Calculated properties

At the r2SCAN+rVV10 level, the etch step *Ti + *OH + HF(g) → *Ti-F + H2O(g) (HF turning OH into H2O; once the site has reacted with 1 HF) on bare anatase TiO2(001) (1.28 nm² cell) shows a Ti-F distance in the product between the atoms that were meant to bond of 4.09 Å.